Formula  Space group  System  Theory  Result
PdLiAl4  R-3m  at 7.5 GPa  PBE  cell parameter a 4.107 angstrom; c-axis length 19.89 angstrom; crystal density 3.794 g/cm^3; average nearest-neighbor distance 2.493 angstrom; average of the 8 shortest interatomic distances from the Li site 2.495 angstrom
HfTi2SiO8  Pm  -  rSCAN  calculated Eg^dir 2.212 eV